Al-doped Σ9 (114)[1-10] symmetric tilt grain boundary in fcc Rh, solute in place of Rh, solute density per area 0.82 nm⁻²
functional: r²SCAN + Landauer transport
remark: this method missed its lab check on pure metals' clean boundaries; may not be converged
added area-specific resistance vs. the undoped boundary: 0.009 fΩ m²
area-specific resistance: 0.418 fΩ m²
average probability of electron reflection: 49.8 %
Landauer conductance per unit area: 1.191 ×10¹⁵ S/m²

nitrogen-containing Σ = 3 (111)[1-10] symmetrical tilt (coherent twin) boundary in face-centred cubic Ir, interstitial solute, 1.3×10¹⁴ atoms/cm²
functional: PBEsol + Landauer transport
remark: the same calculation in r2SCAN missed its lab check on pure metals' clean boundaries; may not be converged
added area-specific resistance vs. the undoped boundary: 0.0758 fΩ m²
area-specific resistance: 0.172 fΩ m²
average probability of electron reflection: 24.8 %
Landauer conductance per unit area: 1.439 ×10¹⁵ S/m²

Ta segregated to the Σ3 (111)[1-10] symmetric tilt GB in body-centred cubic W, solute in place of W, solute density per area 2.87 nm⁻²
functional: LAK + Landauer transport
remark: the same calculation in r2SCAN missed its lab check on pure metals' clean boundaries; the functionals differ widely on the added resistance; may not be converged
added area-specific resistance vs. the undoped boundary: 0.020 fΩ m²
area-specific resistance: 1.69 fΩ m²
average probability of electron reflection: 55.5 %
Landauer conductance per unit area: 0.3280 ×10¹⁵ S/m²

Sc solute at the Σ19(116)[1-10] symmetric tilt GB in bcc Mo, interstitial solute, 1.63×10¹⁴ atoms/cm²
functional: PBEsol + Landauer transport
remark: the same calculation in r2SCAN missed its lab check on pure metals' clean boundaries; may not be converged
added area-specific resistance vs. the undoped boundary: 0.041 fΩ m²
area-specific resistance: 0.861 fΩ m²
average probability of electron reflection: 52.2 %
Landauer conductance per unit area: 0.6069 ×10¹⁵ S/m²

Ni at the Σ27 (115)[1-10] symmetric tilt grain boundary of fcc Cu, solute in place of Cu, solute density per area 3.01 nm⁻²
functional: PBEsol + Landauer transport
remark: the same calculation in r2SCAN missed its lab check on pure metals' clean boundaries; may depend on the cell's size; the solute hardly binds there; the solute's site lies off the boundary plane; may not be converged; the boundary changed form in its last relaxation
added area-specific resistance vs. the undoped boundary: 0.029 fΩ m²
area-specific resistance: 0.150 fΩ m²
average probability of electron reflection: 14.6 %
Landauer conductance per unit area: 0.9682 ×10¹⁵ S/m²